Calculated properties

With r2SCAN meta-GGA, we obtain for trigonal Ru$_{6}$Mn$_{2}$N (P$\bar{3}$m1) a compression modulus of 262 GPa. With r2SCAN+rVV10, we obtain for BaBi2OF10 (P-1) a compression modulus of 43 GPa. Calculations on cubic Al$_{5}$Sc$_{3}$O$_{12}$ (Ia$\bar{3}$d) with r2SCAN meta-GGA yield a compression modulus of 194 GPa. Calculations on rhombohedral HgMg$_{2}$ (R$\bar{3}$m) with r2SCAN meta-GGA yield a compression modulus of 46 GPa. Calculations on triclinic Ba$_{2}$Te$_{7}$O$_{16}$ (P1) with r2SCAN meta-GGA yield a compression modulus of 20 GPa. Calculations on NaLaRh2O6 (Pmn21) with r2SCAN meta-GGA yield a compression modulus of 180 GPa. Calculations on AgGaAlP5 (I-4) with r2SCAN meta-GGA yield a compression modulus of 88 GPa. With r2SCAN meta-GGA, we obtain for trigonal InZnLiAsP (P3m1) a compression modulus of 65 GPa. Calculations on tetragonal Bi$_{2}$Co$_{2}$TaSc (I$\bar{4}$2d) with r2SCAN meta-GGA yield a compression modulus of 132 GPa. With r2SCAN+U, we obtain for monoclinic MnCs$_{3}$O$_{3}$ (P2$_{1}$/c) a compression modulus of 31 GPa. Calculations on trigonal V$_{2}$Be$_{2}$MgO$_{8}$ (P$\bar{3}$) with r2SCAN meta-GGA yield a compression modulus of 117 GPa. With r2SCAN meta-GGA, we obtain for YIn4GaN6 (Pmc21) a compression modulus of 141 GPa. Calculations on Li3AuZnAlAs3 (C2221) with r2SCAN meta-GGA yield a compression modulus of 65 GPa. Calculations on SrHfSnS4 (Pnma) with r2SCAN+rVV10 yield a compression modulus of 59 GPa. Calculations on rhombohedral ZrSc$_{2}$NaO$_{2}$N$_{2}$ (R$\bar{3}$m) with r2SCAN+rVV10 yield a compression modulus of 159 GPa. With r2SCAN+rVV10, we obtain for tetragonal Sn$_{2}$PdTl$_{2}$Cs$_{2}$Te$_{9}$ (P4$_{2}$/mcm) a compression modulus of 23 GPa.